With DFT-PBEsol, we obtain for galaxite (MnAl₂O₄) (on the lattice of MnFe2O4) an average nearest-neighbor distance of 1.924 Å and an average nearest-neighbor distance at the 6-coordinate Al site of 1.915 Å.
With DFT-PBEsol, we obtain for Mg₂Pb₃S₄Se (Imm2) (+3% biaxial strain in the (001) plane, other dimensions held) an average nearest-neighbor distance of 2.772 Å, a shortest Pb–neighbor distance in the first coordination shell of 2.838 Å and a longest center-to-vertex distance in the Pb coordination polyhedron of 3.194 Å.
With DFT-PBE, we obtain for ZnS (R3m) (+1.5% shear strain between [11-20] and [0001]) an average nearest-neighbor distance of 2.355 Å, a shortest S–neighbor distance in the first coordination shell of 2.354 Å and a longest center-to-vertex distance in the S coordination polyhedron of 2.363 Å.
With PBE+D3(BJ), we obtain for ordered ReS₁.₅Se₀.₅ (R3m) (on the lattice of W2S3Se) an average nearest-neighbor distance of 2.416 Å and an average nearest-neighbor distance at the 6-coordinate Re site of 2.437 Å.
Calculations on TiPtS₄ (P2/m) (on the lattice of HfPtS4) with PBE+D3(BJ) yield an average nearest-neighbor distance of 2.423 Å and an average nearest-neighbor distance at the 6-coordinate Ti site of 2.455 Å.
With PBE+D3(BJ), we obtain for GaSe (P6₃/mmc) (on the lattice of GaTe) an average nearest-neighbor distance of 2.529 Å and an average nearest-neighbor distance at the 3-coordinate Se site of 2.576 Å.
With DFT-PBE, we obtain for LaAgTa₂O₇ (I4̄m2) (+2% uniaxial strain along [110], other dimensions held) an average nearest-neighbor distance of 2.061 Å, a shortest O–neighbor distance in the first coordination shell of 1.813 Å and a longest center-to-vertex distance in the O coordination polyhedron of 2.240 Å.
Calculations on a sheet of InBiSTe2 with DFT-PBE yield an average nearest-neighbor distance of 2.894 Å, a distance between the outermost atomic planes of 6.954 Å, a lattice parameter a of 4.249 Å and an average nearest-neighbor distance at the 3-coordinate Bi site of 2.778 Å.
With DFT-PBEsol, we obtain for Ca2HfZrO6 (P4/mmm) (on the lattice of Sr2HfZrO6) an average nearest-neighbor distance of 2.226 Å and an average nearest-neighbor distance at the 12-coordinate Ca site of 2.912 Å.
With DFT-PBEsol, we obtain for a sheet of CdSc₂Se₄ (on the lattice of MgSc2Se4) an average nearest-neighbor distance of 2.543 Å, a distance between the outermost atomic planes of 9.972 Å and an average nearest-neighbor distance at the 6-coordinate Cd site of 2.784 Å.
Calculations on NaCl (P6₃mc) (on the lattice of AgCl) with DFT-PBE yield an average nearest-neighbor distance of 2.617 Å and an average nearest-neighbor distance at the 4-coordinate Na site of 2.622 Å.
Calculations on KTlCl2 (P-3m1) (on the lattice of KTlBr2) with DFT-PBEsol yield an average nearest-neighbor distance of 3.269 Å and an average nearest-neighbor distance at the 6-coordinate Cl site of 3.277 Å.